Simulation summary

one Pd adatom on pseudomorphic 2 ML Pd/Ru(0001) | RPBE (remark: not checked against measurements; the added element's arrangement is assumed) | lowest-barrier direction's hop activation energy: 0.091 eV
a single Ta adatom on Cu(100) | r²SCAN+rVV10 (remark: this method missed its lab check on barriers; functionals disagree on its spin) | lowest-barrier direction's hop activation energy: 0.738 eV | surface exchange barrier: 0.620 eV